We ran r²SCAN on an O atom (bonded to 1 In, 1 Ga and 1 Zn; 3.67 Å from the defect) at interstitial H (charge -1; as a hydroxyl; nearest metals Ga at 2.4 Å, In at 2.5 Å, Zn at 2.5 Å, In at 2.8 Å and In at 2.8 Å) in amorphous InGaZnO4 (cooled at 270 K/ps) (remark: such values missed their lab check; a learned potential made the glass; metals trap two of the electrons, and in HSE06 such forms are almost never as stable as charge +1; includes a lasting rearrangement of the glass) and found that its quadrupole coupling C_Q of ¹⁷O is 5.68 MHz and its field-gradient asymmetry η is 0.30.